First-principles data

HSE06 on r2SCAN geometries gives an O atom (bonded to 1 In, 2 Ga and 1 Zn; 3.20 Å from the defect) at an O vacancy holding one H (charge +1; as H on metal; the missing O was bonded to 3 In; nearest metals In at 2.1 Å, In at 2.1 Å, In at 2.2 Å, Zn at 2.9 Å and Ga at 3.4 Å) in a-InGaZnO4 (cooling rate 3 K/ps) (remark: such values missed their lab check; a learned potential made the glass; the sign means little, as η is near 1) a ¹⁷O C_Q of -1.72 MHz.

ωB97M-V//r2SCAN+rVV10 gives the reaction Mo(PhEt)(PhEt·H)* + H2 → Mo(PhEt·H)(H2)* + PhEt (with the co-reactant's H-H bond parted) on amorphous SiO2 with 4.1 OH per nm², carrying the product of O-H* + Mo(PhEt)2 → O-Mo(PhEt)(PhEt·H)* (A = 1.45 nm² per cell) (remark: not checked against measurements; one patch of a glass that a learned potential made; the precursor's own reaction is doubtful; the slab has a lower form) a ΔE_rxn (separated reactants → separated products, surface annealed) of 1.64 eV.